Q: What does DFT (r2SCAN) give for the Pt_{Al} defect in monoclinic ordered Ga0.125Al0.875N [Cm, no. 8] (alloy with ordered site occupancy, 2a crystallographic site with 4 adjacent nitrogen atoms, 1.90 Å away on average)?
A: The Pt–N nearest-neighbour bond length for charge 0 is 2.11 angstrom, the off-center distance of the Pt dopant, charge state 0 is 0.06 angstrom, the Pt–N nearest-neighbour bond length for charge -1 is 2.09 angstrom, the off-center distance of the Pt dopant, charge state -1 is 0.33 angstrom, the Pt–N nearest-neighbour bond length for charge -2 is 2.09 angstrom and the off-center distance of the Pt dopant, charge state -2 is 0.48 angstrom.

Task: estimate the r2SCAN+rVV10 result for the Pt_{B} defect in h-BN.
Answer: Pt–N nearest-neighbour bond length for charge +1 1.96 angstrom, off-center distance of the Pt dopant, charge state +1 1.26 angstrom, Pt–N nearest-neighbour bond length for charge 0 1.96 angstrom, off-center distance of the Pt dopant, charge state 0 1.34 angstrom, Pt–N nearest-neighbour bond length for charge -1 2.02 angstrom and off-center distance of the Pt dopant, charge state -1 1.34 angstrom

Q: What does DFT (r2SCAN) give for Pt on Si's site in beta-Si3N4 [P63/m]?
A: The Pt–N nearest-neighbour bond length for charge -4 is 2.04 angstrom and the off-center distance of the Pt dopant, charge state -4 is 0.81 angstrom.

Task: estimate the hybrid DFT (HSE06) result for the Pt_{i} defect in wurtzite AlN [P63mc, no. 186].
Answer: Pt–N nearest-neighbour bond length for charge +4 2.07 angstrom, Pt–N nearest-neighbour bond length for charge +3 2.10 angstrom, Pt–N nearest-neighbour bond length for charge +1 1.94 angstrom, Pt–N nearest-neighbour bond length for charge 0 1.98 angstrom and Pt–N nearest-neighbour bond length for charge -2 2.23 angstrom